Formula, System, Functional, Remark, Result
BuNH2 adsorbed on amorphous SiO2 with 2.1 OSiMe3 and 2.1 OH per nm², "coverage 0.69 per nm², intact", r2SCAN+rVV10, "not checked against measurements; distant slab atoms move, so it may depend on the cell's size; one small patch, and a learned potential made the glass; the surface is metastable, as it has a lower form", adsorbate binding energy Eb (more negative = stronger binding) -1.00 eV
"TaCl₅/hydroxylated m-HfO₂(1̄11), OH density 2.3 nm⁻² terminal and 2.3 nm⁻² bridging", "coverage 0.76 per nm², intact", HSE06-D3//r2SCAN+rVV10, not checked against measurements; a bond of the surface opens, adsorbate binding energy Eb (more negative = stronger binding) -3.30 eV
"CF3COOH adsorbed on bare Si(100), with buckled dimers (p(2×2))", "coverage 0.85 per nm², intact", ωB97M-V//r2SCAN+rVV10, "the same calculation in r2SCAN+rVV10 missed its lab check; at best metastable, as a reacted form is lower in r2SCAN+rVV10", adsorbate binding energy Eb (more negative = stronger binding) -2.24 eV
CF₄ on amorphous Al₂O₃ (7.2 F per nm²), "coverage 0.90 per nm², intact", rev-vdW-DF2//r2SCAN+rVV10, "not checked against measurements; one small patch, and a learned potential made the glass; the surface is metastable, as it has a lower form", adsorbate binding energy Eb (more negative = stronger binding) -0.27 eV
atomic F on CO-precovered Ru(0001) (3.9 CO/nm²), 1.02 nm² cell, rev-vdW-DF2, this method missed its lab check on clean surfaces, adsorption energy ΔE_ads (exothermic negative) -4.32 eV; shift in adsorption energy vs. the clean surface (positive if weaker) -0.04 eV